First-principles data

- K2NiZr2F12·6H2O (space group P21/c, monoclinic): r2SCAN+U formation energy -2.32 eV per atom
- C2InSc3 (space group P63/mmc, hexagonal): DFT (r2SCAN) net magnetic moment 0.00 μB per atom
- Ba4InZn2 (space group R-3m, rhombohedral): DFT (r2SCAN) net magnetic moment 0.09 μB per atom
- C10H13N5OS (space group C2, monoclinic): r2SCAN+rVV10 calculated least direct gap 3.23 eV
- InNb12Sb3 (space group Pmmm, orthorhombic): DFT (r2SCAN) interband ε2 (0.5 eV) 86, interband ε2 (0.75 eV) 57, interband ε2 (1 eV) 41, interband ε2 (1.25 eV) 40, interband ε2 (1.5 eV) 37, interband ε2 (2 eV) 26
- Li2NpPaS4 (space group P2/m, monoclinic): hybrid DFT (HSE06) calculated band gap 0.00 eV
- Cl8PdZn2 (space group C2/m, monoclinic): r2SCAN+rVV10 shifted to the HSE06 gap refractive index at 589 nm (at 29° from a) 2.95, refractive index at 589 nm (along b) 3.63, refractive index at 589 nm (at 30° from c) 4.21
- Rh5Ti6V (space group Cmmm, orthorhombic): DFT (r2SCAN) reflectance (450 nm) 45 %, reflectance (550 nm) 58 %, reflectance (633 nm) 64 %, reflectance (650 nm) 65 %